Calculated properties

bare TiN(100), reaction AlMe2(OiPr) → AlMe2* + OiPr* (AlMe2(OiPr) = isopropoxodimethylaluminium), 1.16 nm² cell
functional: optB88-vdW//r2SCAN+rVV10
remark: r2SCAN+rVV10 missed its lab check on barriers
activation barrier from the adsorbed state: 2.01 eV
apparent activation energy relative to the separated reactants: -0.63 eV

4H-SiC (space group P6<sub>3</sub>mc), P on the C site, 4H polytype, quasi-cubic (k) C site, charge +1, no free-carrier scattering, averaged over directions
functional: HSE06 (partly with r2SCAN force constants) + T-matrix and Boltzmann transport
remark: the same calculation in r2SCAN missed its lab check on dopants that give free carriers; the defect's scattering is probably a little low
phonon thermal conductivity at 300 K and a defect density of 1 × 10¹⁷ cm⁻³: 471 W m-1 K-1
κ<sub>lat</sub>(300 K) at a defect concentration of 1×10¹⁸ cm⁻³: 466 W m-1 K-1
κ<sub>L</sub> at 300 K with 1 × 10¹⁹ defects/cm³: 430 W m-1 K-1
lattice thermal conductivity κ<sub>L</sub> (300 K, 1e20 defects/cm³): 309 W m-1 K-1
lattice thermal conductivity at 300 K for a defect concentration of 1 × 10²¹ cm⁻³: 163 W m-1 K-1

Hf<sub>0.5</sub>Zr<sub>0.5</sub>O<sub>2</sub>:Mg (Pca2₁, 3.12% cation-site substitution, 1.56% of O sites vacant for charge balance), (111) film at +1% biaxial strain, one quasi-random Zr16Hf15MgO63 cell, single domain, axis 1 the long one and 3 along the polarization as counted from fluorite
functional: r2SCAN+rVV10
remark: not checked against measurements
e33 piezoelectric coefficient: -1.26 C m⁻²
e31 piezoelectric coefficient: -1.73 C m⁻²
e32 piezoelectric coefficient: -1.62 C m⁻²
e15 piezoelectric coefficient: -0.27 C m⁻²
e24 piezoelectric coefficient: 0.68 C m⁻²

gas-phase dissociation GeEt4 → GeEt3 + C2H5
functional: ωB97M-V//ωB97X-D3(BJ)
remark: not checked against measurements
BDE at 0 K: 3.27 eV

Sr-substituted m-phase ZrO<sub>2</sub> (P21/c) with a Sr cation fraction of 9.38% and a compensating O-vacancy fraction of 4.69%, stress-free, one quasi-random Zr29Sr3O61 cell
functional: r2SCAN+rVV10
mean Bader charge on Sr atoms: 1.59 e
mean Bader charge on Zr atoms: 2.67 e
mean Bader charge on O atoms: -1.35 e

gaseous Cu(hfac)(py), hfac: hexafluoroacetylacetonato, py: pyridine
functional: PBE0-D3(BJ)
electric dipole moment: 8.64 D
HOMO energy level: -6.00 eV
computed E<sub>LUMO</sub> − E<sub>HOMO</sub>: 3.85 eV
zero-point vibrational correction: 415.7 kJ mol⁻¹
standard entropy S° at 298 K: 595 J/(mol K)
harmonic frequency of the mode with the highest IR intensity: 1183 cm^-1

near-interface trivalent silicon (two Si back bonds, one O back bond), SiO<sub>2</sub> on Si(001), 1.2 Å into the Si from interface 1, total charge 0, reaction: Si• + HF → Si-F + H
functional: HSE06 hybrid DFT
remark: one path at one site in one model; the released atom ends up bonded, not free; not checked against measurements
barrier for the forward reaction: 0.90 eV
barrier height for the reverse reaction: 1.87 eV
ΔE<sub>rxn</sub>: -0.96 eV

ScAl<sub>3</sub> (space group Pm-3m), Ir on the Al site, rich limits set by the pure elements or spontaneous vacancies, ignoring other compounds
functional: r2SCAN meta-GGA
remark: not checked against measurements
heat of solution of bulk iridium at the Al-rich limit: -1.40 eV
heat of solution of bulk iridium at the Sc-rich limit: -2.06 eV

4-layer stack of InSe in AbbA BccB AbbA BaaB stacking, sites lettered from the bottom, anions in capitals
functional: HSE06 on r2SCAN+rVV10 geometries
remark: not checked against measurements
atom-averaged electrostatic potential of layer 2 minus that of layer 1 (counting from the bottom): 13.0 mV
atom-averaged electrostatic potential of layer 3 minus that of layer 2 (counting from the bottom): 0.0 mV
atom-averaged electrostatic potential of layer 4 minus that of layer 3 (counting from the bottom): -13.8 mV

GaInZnO<sub>4</sub> (space group R3m), Se on the O site, ordered model, (1 Ga + 3 Zn)-coordinated O site, neutral, averaged over directions
functional: PBEsol (partly with r2SCAN force constants) + T-matrix and Boltzmann transport
remark: the same calculation in r2SCAN missed its lab check; the real, disordered material conducts heat much less well
phonon thermal conductivity at 300 K and a defect density of 1 × 10¹⁷ cm⁻³: 23.2 W m-1 K-1
κ<sub>lat</sub>(300 K) at a defect concentration of 1×10¹⁸ cm⁻³: 23.1 W m-1 K-1
κ<sub>L</sub> at 300 K with 1 × 10¹⁹ defects/cm³: 22.1 W m-1 K-1
lattice thermal conductivity κ<sub>L</sub> (300 K, 1e20 defects/cm³): 18.0 W m-1 K-1
lattice thermal conductivity at 300 K for a defect concentration of 1 × 10²¹ cm⁻³: 11.0 W m-1 K-1

noncentrosymmetric orthorhombic Pca2₁ polymorph of HfO<sub>2</sub>, (001) film at -3% biaxial strain, uniform polarization reversal with oxygen crossing the cation planes, through Pbcm
functional: HSE06 on r2SCAN+rVV10 geometries
remark: not checked against measurements
transition-state energy for polarization switching, relative to the initial polar state: 175.1 meV per formula unit

gas-phase dissociative electron attachment e⁻ + SiMeBr → SiBr⁻ + CH3
functional: B2GP-PLYP-D3(BJ)//ωB97X-D3(BJ)
remark: not checked against measurements
0 K thermochemical threshold energy: 1.71 eV

HfSiO4 (space group I41/amd), interstitial H, net spin 0 μB at charge +1 and 1 μB at charge 0
functional: HISS
remark: one charge is never the lowest (negative U); one vibration describes it poorly; such values missed their lab check
S (q = +1, from the q = 0 geometry): 50
ħω_eff, charge state q = +1, along the +1/0 configuration coordinate: 100 meV
S (q = 0, from the q = +1 geometry): 26
ħω_eff, charge state q = 0, along the +1/0 configuration coordinate: 45 meV
photoluminescence linewidth at 0 K for recombination of a valence-band hole with the defect in charge state 0: 0.73 eV

product complex of the gas-phase ligand exchange Cu(dmap)2 + AlH3 → CuH(dmap) + AlH2(dmap), doublet; dmap: 1-dimethylamino-2-propoxide
functional: PBE0-D3(BJ)//ωB97X-D3(BJ)
remark: not checked against measurements
ΔH_298 with respect to the isolated reactants: -276.7 kJ mol⁻¹

polar orthorhombic (Pca21) ZrO2 with Ca on 3.12% of the cation sites and compensating vacancies on 1.56% of the O sites, (111) film at 0% biaxial strain, one quasi-random Zr31CaO63 cell, single domain, axis 1 the long one and 3 along the polarization as counted from fluorite
functional: DFT-LDA
remark: not checked against measurements
stiffness tensor element c<sub>44</sub>: 81 GPa
stiffness tensor element c<sub>55</sub>: 84 GPa
stiffness tensor element c<sub>66</sub>: 117 GPa

gaseous InMe(iPr), name: isopropyl(methyl)indium
functional: PBE0-D3(BJ)//ωB97X-D3(BJ)
remark: not checked against measurements
vertical IE: 6.59 eV
adiabatic IP: 5.67 eV
vertical first electron affinity: 0.81 eV
adiabatic electron affinity: 1.19 eV
E(neutral) − E(anion) at the anion's equilibrium geometry: 1.38 eV

gas-phase fragmentation of the IrO<sub>2</sub>Cl<sub>2</sub>⁻ anion to O⁻ and neutral IrOCl<sub>2</sub>
functional: ωB97M-V//ωB97X-D3(BJ)
remark: not checked against measurements; unsure, as CCSD(T) disagrees
D(0 K): 5.71 eV

bare C54-TiSi2(001), surface Ti atom (bonded to 6 Si, and to O of the adsorbate; 0.2 Å below the adsorbate-free surface's top heavy atom) beside reacted O2 (split into 2 × O (on Si and Ti)), coverage 0.64 per nm²
functional: PBEsol ΔSCF on r2SCAN+rVV10 geometries
remark: its lab check passed, but had no case like this; the thin slab distorts; the surface is metastable, as it has a lower form; its calibration, in a metal, may not carry over; other products may be lower
BE(Ti 2p3/2) relative to the Fermi edge with single-line experimental calibration: 453.57 eV

AlN (space group P63mc), ordered alloy with P on 1 of 8 N sites, wurtzite structure, neutral Al8N7P cell of symmetry P3m1
functional: r2SCAN meta-GGA
average lattice constant a (per host unit cell): 3.204 Å
average c-axis length normalized to the host unit cell: 5.122 Å
ΔV per P atom vs. the undoped host: 16.0 Å3

tetragonal (P42/nmc) HfO2 with Ti on 12.5% of the cation sites, stress-free, one quasi-random Hf28Ti4O64 cell
functional: GGA-PBEsol
remark: not checked against measurements; the tetragonal cell is distorted, and is tetragonal only on average; the cell is held, and may deform if free
ε<sub>∞</sub> (mean): 5.34

bare Ir(111), C atom (bonded to H, N and C, and to Ir of the surface; one of 2 alike) of intact adsorbed pyridine, coverage 0.98 per nm²
functional: PBEsol ΔSCF on r2SCAN+rVV10 geometries
remark: its lab check passed, but had no case like this
BE(C 1s) relative to the Fermi edge with single-line experimental calibration: 284.94 eV

gas-phase dissociative electron attachment e⁻ + HfCl4(NCMe) → HfCl4⁻ + MeCN, NCMe: acetonitrile
functional: B2GP-PLYP-D3(BJ)//ωB97X-D3(BJ)
remark: not checked against measurements
0 K thermochemical threshold energy: -0.27 eV

a parallel bilayer of MoS2 sliding from AbA BcB to AbA CaC stacking, under a vertical pressure of 1 GPa, sites lettered from the bottom, anions in capitals
functional: optB86b-vdW
remark: not checked against measurements
lattice constant a (taken from the isolated layer and kept fixed): 3.161 Å
change in electrostatic potential difference across the slab (vacuum above minus vacuum below): 148.6 mV
switchable 2D polarisation (half the magnitude of the change in vertical dipole per unit area): 0.658 pC/m
2D elastic tensor component C<sub>11</sub> of one layer: 138.8 N/m
2D elastic tensor component C<sub>12</sub> of one layer: 32.5 N/m

OOH* dissociation to OH* + O* at the (111) surface of copper
functional: RPBE//rev-vdW-DF2
intrinsic activation energy of the surface step, from the adsorbed reactant: 0.02 eV

a-HfO<sub>2</sub>/a-SiO<sub>2</sub> capacitor with TiN(001) top and bottom electrodes and an extra 1.7 O atoms per nm², added Si atom (bonded to 4 O at 1.62 to 1.68 Å; 3.4 Å into the amorphous HfO2 from the electrode's outer plane) at Si on Hf's site (3.4 Å into the amorphous HfO2 from the electrode's outer plane) in a stack
functional: PBEsol ΔSCF on r2SCAN geometries
remark: atoms' shifts narrowly missed their lab check; one small model of the interface; includes a wider rearrangement of the stack; the oxide's binding energies are probably too high
Si 2p XPS peak position in binding energy (E<sub>F</sub> = 0, calibrated to one measured peak): 102.84 eV

methylated amorphous SiO2 (a model of SiOCH), with 2.8 Si-CH3 and 1.4 OH per nm², SiCl4 adsorbed, 1.45 nm² cell
functional: HSE06-D3(BJ)//r2SCAN+rVV10
remark: not checked against measurements; one patch of a glass that a learned potential made; the slab may have a lower form
E<sub>ads</sub> of the molecule (negative = bound): -0.61 eV

gaseous Co(CO), name: carbonylcobalt
functional: B2GP-PLYP-D3(BJ)//ωB97X-D3(BJ)
electronic energy of the quartet relative to the doublet: 0.11 eV

formation of the Co(CO)⁺/F⁻ ion pair in electron collisions with free CoF(CO) molecules
functional: PBE0-D3(BJ)//ωB97X-D3(BJ)
remark: not checked against measurements
0 K thermochemical threshold energy: 9.06 eV

Ru⁻ formation via the gas-phase ion-pair process Ru(CO) + e → Ru⁻ + CO⁺ + e
functional: B2GP-PLYP-D3(BJ)//ωB97X-D3(BJ)
remark: not checked against measurements; an atom's spin-orbit lowering may be too small
0 K thermochemical threshold energy: 15.34 eV

gas-phase reaction MoOF4 + NH3 → MoOF3(NH2) + HF
functional: transition-state theory on PBE0-D3(BJ)
remark: not checked against measurements; the barrier from the reactants' complex may be much higher
log10 of the pseudo-first-order rate constant in s⁻¹ at 100 Pa of co-reactant and 200 °C: -5.6
log10 of the pseudo-first-order rate constant in s⁻¹ at 100 Pa of co-reactant and 300 °C: -4.2
log10 of the pseudo-first-order rate constant in s⁻¹ at 100 Pa of co-reactant and 400 °C: -3.2

clean Co(0001) single-crystal surface, ordered monolayer of the amine C12H27N (R-NH2 → RNH2*, R = dodecyl), 5.44 molecules per nm², 2 per cell
functional: optB88-vdW on rev-vdW-DF2 geometries
remark: not checked against measurements
SAM formation energy per molecule vs the unfunctionalized surface and gas-phase precursor (negative if exothermic): -2.06 eV

reaction Al(EtCp)* → Al* + (EtCp)* on Al-terminated RuAl(100)
functional: r2SCAN+rVV10//rev-vdW-DF2
remark: the same calculation in rev-vdW-DF2 missed its lab check; DFT didn't follow the whole path
intrinsic activation energy of the surface step, from the adsorbed reactant: 0.87 eV
E<sub>TS</sub> relative to the gas-phase reactant: -0.42 eV